Simulation summary

| compound | symmetry | system | functional | remark | result | experimental value |
|---|---|---|---|---|---|---|
| Pb<sub>2</sub>ZnS<sub>2</sub>Te | I4mm, tetragonal | P = 6 GPa | DFT-PBEsol | - | near-Fermi-level density of states (DOS, window half-width ≈ 0.2 eV) 0.220 states/eV per atom | - |
| GaAlSe<sub>3</sub> | Imma, orthorhombic | lattice fixed to that of GaAlS<sub>3</sub> | optB88-vdW | - | near-Fermi-level density of states (DOS, window half-width ≈ 0.2 eV) 0.166 states/eV per atom | - |
| MnS (manganese(II) sulfide) | Fm-3m, cubic | - | DFT-PBEsol | not the ground state | near-Fermi-level density of states (DOS, window half-width ≈ 0.2 eV) 0.608 states/eV per atom; average band velocity magnitude at E<sub>F</sub> 5.773 10⁵ m/s; DOS spin polarization near E<sub>F</sub> -19.77 %; Hill-averaged shear modulus G<sub>H</sub> 46.29 GPa; VRH Young's modulus 111.2 GPa; C<sub>11</sub> 154.8 GPa | C11 143 GPa (NaCl structure) |
| Li<sub>2</sub>IrIn | F-43m, cubic | P = 5 GPa | DFT-r2SCAN | - | near-Fermi-level density of states (DOS, window half-width ≈ 0.2 eV) 0.285 states/eV per atom; average band velocity magnitude at E<sub>F</sub> 8.594 10⁵ m/s | - |
| Ta<sub>2</sub>W<sub>2</sub>CN<sub>3</sub> | P3m1, trigonal | - | PW91 | - | near-Fermi-level density of states (DOS, window half-width ≈ 0.2 eV) 0.248 states/eV per atom | - |
| ScMoGa<sub>2</sub> | Pmm2, orthorhombic | under biaxial strain of +2% in the (001) plane | DFT-PBE | - | near-Fermi-level density of states (DOS, window half-width ≈ 0.2 eV) 0.722 states/eV per atom; average band velocity magnitude at E<sub>F</sub> 3.034 10⁵ m/s; total energy per atom referenced to zero strain 7.965 meV per atom; average in-plane normal stress (+ tensile, − compressive) 3.781 GPa | - |
| Au<sub>2</sub>In | I4/mmm, tetragonal | lattice fixed to that of Au<sub>2</sub>Al | rev-vdW-DF2 | - | near-Fermi-level density of states (DOS, window half-width ≈ 0.2 eV) 0.238 states/eV per atom; average band velocity magnitude at E<sub>F</sub> 12.30 10⁵ m/s | - |
| HfV<sub>2</sub>N<sub>3</sub> | I4/mmm, tetragonal | lattice fixed to that of HfTi<sub>2</sub>N<sub>3</sub> | WC | - | near-Fermi-level density of states (DOS, window half-width ≈ 0.2 eV) 0.642 states/eV per atom | - |
| Ti2Nb3C2N3 | R3m | at 6 GPa | DFT-r2SCAN | - | near-Fermi-level density of states (DOS, window half-width ≈ 0.2 eV) 0.361 states/eV per atom | - |
| Co<sub>5</sub>Ni<sub>2</sub>Cu | P3m1, trigonal | lattice fixed to that of Co<sub>5</sub>Ag<sub>2</sub>Cu | LDA (VWN) | - | near-Fermi-level density of states (DOS, window half-width ≈ 0.2 eV) 1.098 states/eV per atom; DOS spin polarization near E<sub>F</sub> -67.57 %; largest atomic spin magnetic moment 1.792 Bohr magnetons | - |
| LaTi3Si4 | Pm | -2.4% biaxial strain in the (010) plane | DFT-r2SCAN | - | near-Fermi-level density of states (DOS, window half-width ≈ 0.2 eV) 0.557 states/eV per atom; total energy per atom referenced to zero strain 13.22 meV per atom; average in-plane normal stress (+ tensile, − compressive) -4.847 GPa | - |
| HfSnS<sub>4</sub> | C2/m, monoclinic | - | PBE+D3(BJ) | doubtful | near-Fermi-level density of states (DOS, window half-width ≈ 0.2 eV) 0.070 states/eV per atom | - |
| MgCuO2 | P4/mmm | - | PBE+D3(BJ) | - | near-Fermi-level density of states (DOS, window half-width ≈ 0.2 eV) 0.178 states/eV per atom; average band velocity magnitude at E<sub>F</sub> 6.403 10⁵ m/s | - |
| Ru<sub>3</sub>Ni | Cmc2<sub>1</sub>, orthorhombic | -2% strain applied along the [001] axis | r²SCAN+rVV10 | - | near-Fermi-level density of states (DOS, window half-width ≈ 0.2 eV) 1.015 states/eV per atom | - |
| Ti<sub>2</sub>PN | P4/mmm, tetragonal | P = 6 GPa | SCAN | - | near-Fermi-level density of states (DOS, window half-width ≈ 0.2 eV) 0.532 states/eV per atom; average band velocity magnitude at E<sub>F</sub> 5.618 10⁵ m/s | - |
| WGePt | I4mm, tetragonal | lattice fixed to that of WGeSi | DFT-PBE | - | near-Fermi-level density of states (DOS, window half-width ≈ 0.2 eV) 0.804 states/eV per atom; average band velocity magnitude at E<sub>F</sub> 4.380 10⁵ m/s | - |
| Sc<sub>3</sub>W<sub>3</sub>Sb<sub>2</sub> | Amm2, orthorhombic | P = 2 GPa | DFT-r2SCAN | - | near-Fermi-level density of states (DOS, window half-width ≈ 0.2 eV) 0.748 states/eV per atom | - |
| hcp Pb | P63/mmc | - | DFT-PBEsol | - | near-Fermi-level density of states (DOS, window half-width ≈ 0.2 eV) 0.521 states/eV per atom | - |
| RhCuAl<sub>2</sub> | P2/m, monoclinic | lattice fixed to that of NiCuAl<sub>2</sub> | revPBE | - | near-Fermi-level density of states (DOS, window half-width ≈ 0.2 eV) 0.327 states/eV per atom; average band velocity magnitude at E<sub>F</sub> 7.145 10⁵ m/s | - |
| L1₁-ordered PtCu | - | - | DFT-r2SCAN | - | near-Fermi-level density of states (DOS, window half-width ≈ 0.2 eV) 0.402 states/eV per atom; average band velocity magnitude at E<sub>F</sub> 7.917 10⁵ m/s | - |
| InAlO<sub>3</sub> | Pm-3m, cubic | - | DFT-PBEsol | - | near-Fermi-level density of states (DOS, window half-width ≈ 0.2 eV) 0.285 states/eV per atom | - |
| PbCdSnTe<sub>4</sub> | R3m, rhombohedral | -1.5% strain applied along the [0001] axis | DFT-PBE | - | near-Fermi-level density of states (DOS, window half-width ≈ 0.2 eV) 0.557 states/eV per atom | - |
| Sn<sub>6</sub>SiC<sub>3</sub> | R3m, rhombohedral | - | LAK | - | near-Fermi-level density of states (DOS, window half-width ≈ 0.2 eV) 0.368 states/eV per atom | - |
| ScNbC2 | R-3m | -2% biaxial strain in the (11-20) plane | DFT-PBEsol | - | near-Fermi-level density of states (DOS, window half-width ≈ 0.2 eV) 0.158 states/eV per atom; average band velocity magnitude at E<sub>F</sub> 5.257 10⁵ m/s; total energy per atom referenced to zero strain 15.70 meV per atom; average in-plane normal stress (+ tensile, − compressive) -11.13 GPa | - |
| Nb3Ge | Pm-3m | - | DFT (LDA) | doubtful: the k-mesh, or the interpolation on it, may be too coarse | near-Fermi-level density of states (DOS, window half-width ≈ 0.2 eV) 0.889 states/eV per atom; average band velocity magnitude at E<sub>F</sub> 3.372 10⁵ m/s | - |
| CoNi<sub>3</sub>B<sub>2</sub> | Fmm2, orthorhombic | +2% strain applied along the [001] axis | DFT-r2SCAN | - | near-Fermi-level density of states (DOS, window half-width ≈ 0.2 eV) 0.542 states/eV per atom; DOS spin polarization near E<sub>F</sub> -16.90 %; largest atomic spin magnetic moment 1.351 Bohr magnetons | - |
| ZnPbS<sub>2</sub> | P4/mmm, tetragonal | - | WC | - | near-Fermi-level density of states (DOS, window half-width ≈ 0.2 eV) 0.195 states/eV per atom; average band velocity magnitude at E<sub>F</sub> 7.166 10⁵ m/s | - |
| CoPdCu | P-3m1, trigonal | under biaxial strain of -1.5% in the (0001) plane | LAK | - | near-Fermi-level density of states (DOS, window half-width ≈ 0.2 eV) 0.644 states/eV per atom; DOS spin polarization near E<sub>F</sub> -56.15 %; largest atomic spin magnetic moment 2.079 Bohr magnetons | - |
| CoNiZnSn | P4mm, tetragonal | under biaxial strain of +1.2% in the (001) plane | DFT (LDA) | - | near-Fermi-level density of states (DOS, window half-width ≈ 0.2 eV) 0.698 states/eV per atom; DOS spin polarization near E<sub>F</sub> 0.95 %; largest atomic spin magnetic moment 0.479 Bohr magnetons | - |
| VTaO<sub>4</sub> | Cmmm, orthorhombic | P = 15 GPa | DFT (LDA) | - | near-Fermi-level density of states (DOS, window half-width ≈ 0.2 eV) 0.580 states/eV per atom; DOS spin polarization near E<sub>F</sub> 85.50 %; largest atomic spin magnetic moment 1.507 Bohr magnetons | - |
| Cs<sub>2</sub>HfVBr<sub>6</sub> | P-3m1, trigonal | - | RPBE | - | near-Fermi-level density of states (DOS, window half-width ≈ 0.2 eV) 0.788 states/eV per atom; DOS spin polarization near E<sub>F</sub> -23.26 %; largest atomic spin magnetic moment 2.736 Bohr magnetons | - |
| Ti<sub>7</sub>V | P-6m2, hexagonal | - | DFT (LDA) | - | near-Fermi-level density of states (DOS, window half-width ≈ 0.2 eV) 1.369 states/eV per atom | - |